DFT results

| Formula | Symmetry | Method | Enthalpy of formation [eV per atom] |
|---|---|---|---|
| Heusler Ru2NbGa | - | r²SCAN | -0.59 |
| intermetallic CoPt9Zn2 | P4/mmm | r²SCAN | -0.29 |